Simulation summary

compound & case & functional & remark & result \\
\hline
amorphous InGaZnO4 of low density (4.75 g/cm³) & O atom (bonded to 1 In and 2 Ga; 2.70 Å from the defect) at an O vacancy (charge 0; the missing O was bonded to 2 Ga and 1 Zn; nearest metals Zn at 1.3 Å, Ga at 1.6 Å, Ga at 1.7 Å, Ga at 3.5 Å and In at 3.8 Å) & r²SCAN & not checked against measurements; a learned potential made the glass; with the core hole its sign may differ & initial-state O 1s binding-energy shift (relative to its element's mean in the defect-free film) -0.47 eV; initial-state O 1s binding-energy shift (relative to the same atom without the defect) 0.07 eV \\
NbHCp adsorbed on Si-terminated NbSi2(10-12) & - & rev-vdW-DF2 & this method missed its lab check & formation energy (against Nb(s), CH4(g) and H2(g)) 2.88 eV \\
an isolated pair of neutral H and Ru atoms & lowest electronic state found, relative to the separate atoms & scalar-relativistic MP2 & not checked against measurements & interaction energy (0.6 Å apart) 58.44 eV; interaction energy (0.7 Å apart) 32.20 eV; interaction energy (0.8 Å apart) 17.59 eV; interaction energy (0.9 Å apart) 9.083 eV; interaction energy (1 Å apart) 3.985 eV; interaction energy (1.1 Å apart) 0.918 eV \\
single Sn atom on freestanding graphene containing a V6 pore (one missing hexagon) & - & HSE06+rVV10 on r2SCAN+rVV10 geometries & the same calculation in r2SCAN+rVV10 missed its lab check & binding energy (at its deepest site, against the free atom, positive if bound) 6.25 eV; energy relative to an adatom on the pristine sheet (at its deepest site) -5.79 eV \\
CH2NC adsorbed on Si-terminated Mo5Si3(110) & - & optB88-vdW//rev-vdW-DF2 & the same calculation in rev-vdW-DF2 missed its lab check & formation energy (against CH4(g), NH3(g) and H2(g)) 2.91 eV \\
4-layer stack of BN in Ab Bc Ab Bc stacking & stacking order: bottom → top, anions: uppercase, doping: symmetric dual gate, carrier temperature: 300 K, geometry: fixed & rev-vdW-DF2 with spin-orbit coupling & not checked against measurements; rough if the carriers fill a light pocket & Fermi level minus the valence band maximum with 3×10¹³ holes per cm² -1 meV; Fermi level minus the valence band maximum with 1×10¹³ holes per cm² 34 meV; Fermi level minus the valence band maximum with 0.3×10¹³ holes per cm² 64 meV \\
bare W(110) surface & reaction Mo(CO)6 → Mo(CO)5* + CO* at a full inhibitor layer of butylamine (bound by BuNH2 → C4H10N* + ½ H2; 6.1 per nm²), less one molecule per cell,, slab cell with a surface area of 1.48 nm² & rev-vdW-DF2//r2SCAN+rVV10 & not checked against measurements; the inhibitors move aside, over an unknown barrier; the top may be a constrained point on the way into the layer & transition-state energy (relative to the separated reactants) 2.83 eV; shift of the transition-state energy by the inhibitor (inhibited less uninhibited surface, each at its best site) 7.67 eV \\
vapor-phase conversion of TaCl5 and SiH2I2 into TaCl4I and SiH2ClI by exchange of ligands & - & ωB97X-D3(BJ) & - & Ta-I distance (new bond in the first product) 2.61 Å; Ta-I Mayer bond order (new bond in the first product) 1.27; Hirshfeld charge on the Ta in the first product 0.54 e; Si-Cl distance (new bond in the second product) 2.04 Å; Si-Cl Mayer bond order (new bond in the second product) 1.18; Hirshfeld charge on the Si in the second product 0.30 e \\